First-principles data

| formula | symmetry | system | theory | remark | result |
|---|---|---|---|---|---|
| Ni2AuCd | P4/mmm | - | BEEF-vdW | - | V/N 15.1 Å³ per atom |
| rhombohedral Y6BiO12 | #148 | -1.5% biaxial strain in the (11-20) plane | MACE-MPA-0 (machine-learned potential) | without LO-TO splitting | highest-frequency Γ mode without LO–TO splitting 618 cm^-1 |
| hexagonal molybdenum mononitride | #194 | +1.5% uniaxial strain along [0001], other dimensions held | DFT-r2SCAN | - | ρ(300 K) 20.0 μΩ·cm |
| orthorhombic Ta2Au | #69 | on the lattice of Ta2Pd | DFT-r2SCAN | without LO-TO splitting | highest-frequency Γ mode without LO–TO splitting 200 cm^-1 |